hybrid DFT (HSE06) predicts that neutral In_Se (3-fold site) in InIr₄Se₈ (I4̄m2) (relative to the pure elements, supercell of 26 atoms) (remark: doubtful: it includes the strain energy of another functional's geometry) has a ΔE_f of 0.82 eV.
DFT-PBEsol gives neutral Ta_Al in Al₃Ta₄ (P6/mmm) (aluminum-rich, 28 atoms/cell) a ΔE_f of 1.02 eV.
PET-OMat-S (machine-learned potential) predicts that a neutral Mn-on-Pt antisite (site 4 of 5) in HfMn3Pt12 (P4/mmm) (32-atom cell, from the pure elements) has a ΔE_f of 0.40 eV.
DFT (r2SCAN) predicts that a neutral H interstitial in Nb3Ru (Fm-3m) (32-atom cell, from the pure elements) has a ΔE_f of 0.11 eV.
optB88-vdW gives a neutral Sc vacancy (next to 6 N) in Sc3SnCN (P-3m1) (36-atom cell, from the pure elements) (remark: doubtful: it includes the strain energy of another functional's geometry) a ΔE_f of 4.25 eV.
SevenNet-0 (machine-learned potential) gives a neutral Hg vacancy (site 4 of 5) in Be2Hg5Te7 (Cm) (42-atom cell, from the pure elements) a ΔE_f of 0.45 eV.
optB88-vdW gives a neutral H interstitial in Hf6CN2 (P-31m) (27-atom cell, from the pure elements) (remark: doubtful: it includes the strain energy of another functional's geometry) a ΔE_f of -1.11 eV.
DFT-PBEsol predicts that neutral V_Ge (9-fold site) in TaTiGe (P31m) (relative to the pure elements, supercell of 27 atoms) has a ΔE_f of 3.10 eV.
vdW-DF-cx predicts that a neutral Pd vacancy (9-fold site) in Ca3Pd4Bi2 (C2/m) (36-atom cell, from the pure elements) (remark: doubtful: it includes the strain energy of another functional's geometry) has a ΔE_f of 0.90 eV.
DFT (r2SCAN) predicts that neutral V_Hf (site 3 of 3) in TaHf₅C₄N₂ (P3̄m1) (relative to the pure elements, supercell of 36 atoms) has a ΔE_f of 4.98 eV.
DFT-PBEsol predicts that neutral Pt_Sn (site 2 of 3) in Sn₄Pt₃RhCa₂ (P4̄m2) (relative to the pure elements, supercell of 30 atoms) has a ΔE_f of 0.65 eV.
OFR2 predicts that neutral V_Se (site 5 of 7) in Pt₃SnSSe₇ (P3m1) (relative to the pure elements, supercell of 48 atoms) (remark: doubtful: it includes the strain energy of another functional's geometry) has a ΔE_f of 2.16 eV.
DFT (r2SCAN) predicts that a neutral Al-on-Ti antisite in SrTiPt2Al (I-4m2) (25-atom cell, from the pure elements) has a ΔE_f of -0.62 eV.
MACE-MPA-0 (machine-learned potential) gives neutral V_Ni (site 1 of 3) in Ni₄La₂GeSi₃ (P4̄m2) (relative to the pure elements, supercell of 30 atoms) a ΔE_f of 1.69 eV.
DFT-PBEsol predicts that neutral V_In (site 1 of 4) in GaIn₂P₂As (Pm) (relative to the pure elements, supercell of 24 atoms) (remark: doubtful) has a ΔE_f of 3.80 eV.
hybrid DFT (HSE06) predicts that a neutral Cl-on-N antisite in Sr2N2Cl (C2/c) (30-atom cell, from the pure elements) (remark: doubtful: it includes the strain energy of another functional's geometry) has a ΔE_f of 0.39 eV.